Computed values

HSE gives the As_i defect in rock-salt lead sulfide (remark: a lower state may be missing; spin-orbit coupling matters here, and is left out; this method missed its lab check) a trap level Et − Ev (+1/−1) of 0.45 eV and a trap depth Ec − Et (+1/−1) of 0.35 eV.